formula & space group & functional & magnetic moment [μB per atom] \\
\hline
CrGeO₄ & P4̄2₁m, no. 113 & r²SCAN & 0.33 \\